When Fe5Co2Pt in I-4m2 is calculated with r²SCAN, the computed E_gap is 0.00 eV. When triclinic PdTe2Br6 in #2 (pressure: 6 GPa) is calculated with MS-B86bl, the computed E_gap is 0.52 eV. We ran LAK on tetragonal SrGeS2 in #123 and found that its computed E_gap is 1.12 eV. When PbCd4S5 in Imm2 is calculated with DSH, the computed E_gap is 2.73 eV. When monoclinic Zn4SiGe3O12 in #8 ((010) in-plane biaxial strain of +3%) is calculated with evGW0@r2SCAN, the computed E_gap is 5.88 eV. We ran r²SCAN on Sr2Y4Au4ZnAgIn6 in Imm2 and found that its computed E_gap is 0.00 eV. When tetragonal Ta2FeIr2CoAl2 in #115 is calculated with HSE (remark: doubtful), the computed E_gap is 0.28 eV. We ran DD-PBE0 on pyrite-type SiN2 ((001) in-plane biaxial strain of -1.2%) and found that its computed E_gap is 7.11 eV.